Computed values

| Crystal | Space group | Method | Remark | Result |
|---|---|---|---|---|
| orthorhombic Pd5Ti | Cmmm, #65 | r2SCAN | - | elastic constant C11 243 GPa; elastic constant C12 161 GPa; elastic constant C13 160 GPa; elastic constant C22 246 GPa; elastic constant C23 159 GPa; elastic constant C33 245 GPa |
| hexagonal Pd6Ba2P3 | P-62m, #189 | r2SCAN | - | formation energy from the elements -0.76 eV per atom |
| SrPtGa | P213 | r2SCAN | metallic, and in good metals electrons carry most of the heat | Pugh's ratio B/G 4.94; longitudinal sound velocity 3.24 km/s; speed of sound (transverse waves) 1.29 km/s; average sound velocity 1.47 km/s; Debye temp. 149 K; minimum lattice thermal conductivity κ_min 0.38 W/(m K) |
| SrRuO3 | Cmcm | HSE06 | - | computed min. direct gap 1.96 eV |
| orthorhombic BiYb2BaNa3Sb2 | Amm2, #38 | r2SCAN+rVV10 | - | average Na Bader charge 0.77 e; average Ba Bader charge 1.19 e; average Yb Bader charge 1.31 e; average Bi Bader charge -2.06 e; average Sb Bader charge -2.03 e |
| hexagonal ordered Rb2.5Li0.5Sb | P63/mmc, #194 | r2SCAN+rVV10 | - | in-plane electron effective mass m*ab 0.21 m_e; electron effective mass along c 0.19 m_e |
| RbVO2(SeO4)·3H2O | P21 | r2SCAN | - | electron effective mass 3.70 m_e |
| hexagonal Al2NiY6 | P-62m, #189 | r2SCAN | - | formation energy from the elements -0.30 eV per atom |
| monoclinic PuSr2KBr8 | P2/m, #10 | r2SCAN+U | - | NN Pu–Br separation 2.87 Å; NN Sr–Br separation 3.00 Å; NN K–Br separation 3.15 Å |
| monoclinic GaGdRb2Si4O12 | C2/c, #15 | r2SCAN | - | magnitude of CQ(Ga) 11.4 MHz; highest pure quadrupole resonance frequency of gallium 5.93 MHz |
| hexagonal CuPd3Sr2 | P63/mmc, #194 | r2SCAN | - | NN Pd–Cu separation 2.71 Å; NN Sr–Pd separation 3.19 Å |
| cubic SnFe4P12 | Im-3, #204 | HSE06 | - | largest magnitude of the magnetisation integrated over one Fe-centred atomic sphere 1.09 μB |
| monoclinic Pt2Ca6N | P21/c, #14 | r2SCAN | - | bulk resistivity times mean free path along the axis where the product is largest 49.7 ×10⁻¹⁶ Ω m² |
| Cs7NbIn3As5 | P-1 | r2SCAN+rVV10 | - | effective electron mass at 12° to the [011] direction 1.4 m_e; electron effective mass m* along a direction tilted 26° from the reciprocal axis b* 2.0 m_e; electron effective mass at 16° from the normal to the bc plane 3.5 m_e |
| orthorhombic NiLaCa2 | Amm2, #38 | r2SCAN | - | CIELAB lightness L* 79; redness (a*) -1; colour coordinate b* 5; chroma C* 5 |
| LiBaCuF6 | P312 | HSE06 | - | computed energy band gap 4.15 eV |
| monoclinic PbLiCsCl4 | P21/m, #11 | r2SCAN+rVV10 | - | VBM-referenced center of mass of the occupied Cl 3p partial DOS -1.47 eV |
| Ti45Se16 | C2/m | r2SCAN | - | net spin moment 0.00 μB per atom |
| monoclinic Y6SiSe5 | C2/m, #12 | r2SCAN | - | Re(ε) at 633 nm 1.1; absorptive part ε2 of the complex permittivity for 633 nm light 2.1 |
| monoclinic Y6GeTe5 | C2/m, #12 | r2SCAN+rVV10 | - | average Y Bader charge 1.66 e; average Ge Bader charge -2.36 e; average Te Bader charge -1.52 e |
| K2AgYCl6 | P21/c | r2SCAN+rVV10 | - | volume per atom 27.0 Å³ per atom |
| monoclinic Li2VC2O6 | P21/c, #14 | r2SCAN+U | - | electron effective mass at 18° from the normal to the bc plane 2.5 m_e; effective electron mass in the b direction 4.7 m_e; me* at 18° from c 5.3 m_e |
| rhombohedral Sc4C2Bi | R-3m, #166 | r2SCAN | - | plasma energy 3.37 eV; root mean square (RMS) electron velocity on the Fermi surface 5.27 ×10⁵ m/s; electrical resistivity times electron MFP 30.5 ×10⁻¹⁶ Ω m²; minimum plasma frequency 1.17 eV; maximum Drude plasma frequency 4.05 eV; resistivity scaling figure of merit ρλ for the best axis 22.7 ×10⁻¹⁶ Ω m² |
| tetragonal Al3IrLa | I4mm, #107 | r2SCAN | - | La 5d projected DOS at the Fermi level (states/eV per La atom) 0.79; La 4f projected DOS at the Fermi level (states/eV per La atom) 0.093; Ir 5d projected DOS at the Fermi level (states/eV per Ir atom) 0.52; Al 3p projected DOS at the Fermi level (states/eV per Al atom) 0.37 |
| tetragonal In5Mg4 | I4/mmm, #139 | r2SCAN | - | In 5s projected DOS at the Fermi level (states/eV per In atom) 0.097; In 5p projected DOS at the Fermi level (states/eV per In atom) 0.30 |
| cubic SnCu4Hf | F-43m, #216 | r2SCAN | - | g(EF) 0.72 per eV per atom |
| triclinic C19H38O7 | P1, #1 | r2SCAN + SOC | - | valence-band spin splitting Δv 0.00 meV; conduction band spin-splitting energy 0.00 meV |
| tetragonal MnBa3S5 | I4/mcm, #140 | r2SCAN+rVV10 | - | Ba 5p orbital occupancy per atom 6.0; VBM-referenced center of mass of the occupied Ba 5p partial DOS -12.38 eV; Mn 3d orbital occupancy per atom 5.4; VBM-referenced center of mass of the occupied Mn 3d partial DOS -3.23 eV; S 3p orbital occupancy per atom 5.1; VBM-referenced center of mass of the occupied S 3p partial DOS -2.21 eV |
| trigonal PtAcGeO6 | P312, #149 | r2SCAN | - | oxygen electric field gradient (Vzz) 10.2 ×10²¹ V/m²; EFG asymmetry parameter η at the O site 0.94; magnitude of CQ(O) 6.34 MHz; highest pure quadrupole resonance frequency of oxygen 1.70 MHz |
| Sr4MgSi2N6 | Fddd | r2SCAN | - | mh* along a 0.66 m_e; hole effective mass along the c axis 8.1 m_e; mh* (∥ b) 23 m_e |
| Y2CoIr4Si3 | P-4m2 | r2SCAN | - | Y magnetic moment -0.05 μB; Co magnetic moment 2.02 μB |
| Bi2MgTiO6 | P1 | HSE06 | - | computed min. direct gap 3.95 eV; computed Eg (with SOC) 3.06 eV; computed direct band gap with SOC 3.68 eV |